| crystal | symmetry | functional | K_0 [GPa] |
|---|---|---|---|
| HfTa2C3 | #164 | r2SCAN | 307 |